## orthorhombic Ag₂NiSn [Pmm2], ε_biax = +1.5% in the (001) plane
SevenNet-l3i5 (machine-learned potential) results
mean atomic volume: 17.3 Å³/atom

## cubic WRu₂Al [Fm3̄m], cell parameters taken from WFe₂Al
PBEsol results
calculated band gap: 0.00 eV

## monoclinic HfZrSiTa [Pm]
r2SCAN results
calculated band gap: 0.00 eV

## rhombohedral Na₃GdBr₆ [R3], [0001] axis strained uniaxially by +0.75%
PBE results
mean atomic volume: 32.6 Å³/atom